tetragonal ordered Mg0.4Cd0.4Zn0.2Te (space group I-4m2, #119) by HSE06 => calculated E_g 2.2 eV
hexagonal Ti2Te (space group P6_3/mmc, #194) by SOGGA => density of states within about 0.2 eV of the Fermi energy 0.612 states/eV per atom
TaWCo6 (space group P4/mmm) by HSE06 => density of states within about 0.2 eV of the Fermi energy 0.580 states/eV per atom
monoclinic NiPSe3 (space group C2/m, #12), +2.4% biaxial strain parallel to (001) by HSE06 (remark: not the ground state) => largest atomic spin magnetic moment 1.516 Bohr magnetons
rhombohedral ordered GaP0.75As0.25 (space group R-3m, #166) by r2SCAN => E_form 0.0 eV/atom
trigonal Pd2Pt (space group P-3m1, #164), +3% biaxial strain parallel to (0001) by PBEsol => cell volume per atom 15 Å^3/atom
hexagonal AuScO2 (space group P6_3/mmc, #194) by PBE0+SOC => calculated E_g 3.4 eV
Li2TlAlSe4 (space group I-4), -1% biaxial strain in the (001) plane by PBEsol => wavenumber of the lowest-lying optical phonon at the Brillouin zone centre (negative if imaginary) 53.05 cm-1, mean high-frequency relative permittivity 6.696, isotropically averaged refractive index n(λ → ∞) 2.588
tetragonal In5AgS8 (space group P-42m, #111) by PBEsol => reciprocal of the direction-averaged inverse hole effective mass 1.177 m₀, shear modulus (VRH average) 15.26 GPa, VRH-averaged elastic modulus E 39.01 GPa, C11 45.44 GPa, C12 31.79 GPa
CsOsF6 (space group R-3m), +2.4% shear strain between [1-100] and [11-20] by r2SCAN => largest atomic spin magnetic moment 1.675 Bohr magnetons, E_strain 0.335 meV per atom, shear stress 0.241 GPa
hexagonal Ag2Ni3Y (space group P6/mmm, #191) by r2SCAN => mass per unit volume 8.412 g cm⁻³, mean nearest-neighbor separation 2.620 Å, unit-cell edge length a 5.086 Å, c 4.237 Å, average distance from the Ag site to its 6 nearest neighbors 2.577 Å
trigonal InLiTe2 (space group P-3m1, #164), under uniaxial strain of -0.75% in the [11-20] direction by r2SCAN => calculated E_g 0.5 eV [expt.: unstrained InLiTe2 (chalcopyrite, I-42d): band gap 1.46 eV]
MgCd3Te3Se (space group Pm) by MS1 => cell volume per atom 33 Å^3/atom
orthorhombic LaGeN2F (space group Cmcm, #63), uniaxial strain ∥ [100]: -2.4%, transverse dimensions constant by PET-OMat-S (machine-learned potential) => wavenumber of the lowest-lying optical phonon at the Brillouin zone centre (negative if imaginary) 61.37 cm-1
monoclinic BiScKCsS4 (space group P2/m, #10) by r2SCAN+D3(BJ) => E_form -1.5 eV/atom
ZrPt2S3Se3 (space group P3m1) by vdW-DF3-opt2 => E_form -0.8 eV/atom